Crystal & Symmetry & System & Theory & Mean NN distance [Å] & Film thickness measured between the outermost atomic centers [Å] & Minimum atomic pair distance r_min [Å] \\
\hline
Hf2NbN3 & P-3m1 & (10-10) surface, 11.0 Å film & DFT (PBE) & 2.140 & 9.844 & 1.981 \\
ordered In0.4Ga0.6P & R3m & (11-20) surface, 4.0 Å film & DFT (PBEsol) & 2.349 & 2.757 & 2.283 \\
KTlCl2 & P-3m1 & (10-10) surface, 15.0 Å film & DFT (PBEsol) & 3.029 & 13.07 & 2.964 \\
NiPdSi2 & Pmn21 & (100) surface, 8.5 Å film & DFT (PBEsol) & 2.295 & 6.694 & 2.211 \\